According to r2SCAN on r2SCAN+rVV10 geometries, a C atom (bonded to 2 H and 2 C) of intact adsorbed Si(nPr)(OMe)3 on hydroxylated (001) surface of anatase TiO2 with 4.7 terminal OH groups per nm² (surface coverage 0.78 nm⁻²) (remark: the real surface's full reconstruction is left out) has a net Bader charge of the carbon atom in the ground state of 0.07 e, an atoms-in-molecules (AIM) charge on C with the core vacancy present and its charge counted of -1.05 e and a Bader electrons gained by the adsorbate upon core-hole creation (overestimates the charge transfer) of 0.12.